Computed values

## alpha-AlC2Ti3, Mg_Ti (6-fold site), 1 in 24
r²SCAN+SOC results
substitutional energy: 3.59 eV

## MgPdRhSc, (110)-oriented film, about 11 Å thick, with Ag for the outermost Mg
DFT (r2SCAN) results
work function: 4.09 eV

## CuIrLa (C2/m), V_Ir^×, 36-atom cell
hybrid DFT (HSE06) results
electronic density of states near the Fermi level (within about 0.4 eV): 0.398 states/eV per atom

## Al3PAs2 (Pm), neutral As vacancy (site 3 of 4), 48-atom cell
hybrid DFT (HSE06) results
mean radial displacement of the defect's first coordination shell (positive outward): -0.216 angstrom
maximum atomic displacement in the host lattice: 0.375 angstrom

## As2Ca2Pt, (001)-oriented film, about 10 Å thick (on the ordered crystal's own axes)
SG4 results
work function: 4.12 eV

## Nb2Si6W (C222)
DFT (r2SCAN) results
electronic density of states near the Fermi level (within about 0.4 eV): 0.281 states/eV per atom
Hill shear modulus: 160.0 GPa
polycrystalline Young's modulus (Hill): 378.7 GPa
Poisson's ratio (Voigt–Reuss–Hill average): 0.184
polycrystalline P-wave velocity: 7.664 km/s
shear sound speed (polycrystalline): 4.770 km/s

## Au3BiInSn (R3), In_Bi^×, 24-atom cell, from the pure elements
MACE-MPA-0 (machine-learned potential) results
formation enthalpy: -0.30 eV

## Ba2O6SrW (C2/m), (010)-oriented surface, 12.0 Å film
r²SCAN+D3(BJ)-ATM results
EA: 1.85 eV

## Cd5SeTe4 (Imm2)
DFT-PBEsol results
min. optical phonon freq. at Γ (imag. as negative): 29.29 cm-1

## In4LaPd2Y (Amm2), (010)-oriented surface, 6.8 Å film
DFT (r2SCAN) results
electronic density of states near the Fermi level (within about 0.2 eV): 0.666 states/eV per atom

## Br6Tl2Zr (R-3), Nb_Zr, 1 in 4
Hartree-Fock results
net magnetic moment of the simulation cell (spin only): 1 μB
max. atomic spin moment m_s: 0.878 μB

## AgK4Li3Se4 (I-42m)
PET-MAD-S 1.6 (machine-learned potential) results
E_form: -1.27 eV per atom

## TaPt (P4/nmm), neutral Ta-on-Pt antisite, 32-atom cell, Pt-rich
r²SCAN+SOC results
remark: doubtful: it includes the strain energy of another functional's geometry
formation enthalpy: 3.52 eV

## Ir4Ni (I4/m)
DFT-PBEsol results
V/N: 13.4 Å^3/atom

## Co2PtTe4 (Fd-3m), V_Pt^×, 28-atom cell, from the pure elements
hybrid DFT (HSE06) results
remark: doubtful: it includes the strain energy of another functional's geometry
formation enthalpy: 0.74 eV

## CdHg7S4Se4 (Pm), Ag_Hg (site 4 of 7), 1 in 14
DFT (r2SCAN) results
unit-cell edge length a: 7.418 angstrom
b lattice parameter: 4.228 angstrom
lattice constant c: 14.19 angstrom
mean dopant-site bond length (CN = 4): 2.569 angstrom
ΔV/V (per-atom volumes): -0.920 %

## BGa3InP5 (R3m), (11-20)-oriented surface, 5.7 Å film
PET-MAD-S 1.6+D3(BJ) (machine-learned potential) results
remark: doubtful: the cells may differ in a second way, such as a distortion that only some of them made, so their differences needn't come from the stated change
E_surf: 0.82 J/m2

## NbRb3SSeTe2 (Cm)
HISS results
calculated band-gap energy: 2.46 eV

## CuLa2NiPd (P2_1/m), (110)-oriented surface, 14.1 Å film
DFT (r2SCAN) results
calculated band-gap energy: 0.00 eV

## CuPdSc2 (P4/mmm)
DFT (r2SCAN) results
E_form: -0.61 eV per atom

## HNSr (Cmcm), (010)-oriented surface, 12.6 Å film
DFT (LDA) results
calculated band-gap energy: 0.66 eV

## Cd2F5K (Immm), (100)-oriented surface, 5.2 Å film
DFT-PBEsol results
EA: 3.93 eV

## Au3Cu (Pm-3m), Cr_Au, 1 in 24
hybrid DFT (HSE06) results
electronic density of states near the Fermi level (within about 0.4 eV): 0.235 states/eV per atom
electron spin polarization in an energy window around E_F: -3.52 %
net magnetic moment of the simulation cell (spin only): 4.217 μB
max. atomic spin moment m_s: 4.043 μB

## Ba2MnO4 (I4/mmm), Pb_Ba, 1 in 10
DFT (r2SCAN) results
remark: not the ground state
substitutional energy: 3.84 eV

## RuTi3Zn2 (P4/mmm), (101)-oriented surface, 8.8 Å film
DFT (LDA) results
calculated band-gap energy: 0.00 eV

## CORb (Fmmm)
MS-B86bl results
V/N: 20.3 Å^3/atom

## As2Na2Ra (I4/mmm), Si_As, 1 in 18
DFT (r2SCAN) results
unit-cell edge length a: 4.799 angstrom
lattice constant c: 12.26 angstrom
average distance from the impurity site to its closest neighbour: 2.418 angstrom
ΔV/V (per-atom volumes): 0.465 %

## AlGe7Zr4 (C2), V_Al^×, 48-atom cell, from the pure elements
DFT (r2SCAN) results
formation enthalpy: 1.80 eV

## CoFe4Si (P4/mmm), (101)-oriented surface, 10.6 Å film
r²SCAN+rVV10 results
work function: 4.08 eV

## Ca2NSbZn (P4/mmm)
DFT (LDA) results
electronic density of states near the Fermi level (within about 0.4 eV): 0.124 states/eV per atom

## Ag2MgSe4Sn (I-42m), Pb_Ag, 1 in 10
PET-OMat-S+D3(BJ) (machine-learned potential) results
substitutional energy: -0.01 eV

## Sc5Pt4Ga (P4/mmm), (110) surface, 7.0 Å film
DFT (r2SCAN) results
mean NN distance: 2.755 angstrom
distance between the top and bottom atomic planes of the slab: 5.021 angstrom
closest atom–atom distance: 2.639 angstrom